DFT results

Ga2Al3 (R-3m, No. 166), neutral vacant Al site (Va_Al) (next to 9 Al and 3 Ga), 65-atom cell, Al-rich; PBEsol (remark: doubtful); E_form 0.53 eV
Pt5S4Se6 (P3m1), neutral Se-on-Pt antisite (site 2 of 5), 60-atom cell, from the pure elements; rev-vdW-DF2 (remark: doubtful: it includes the strain energy of another functional's geometry); E_form 1.62 eV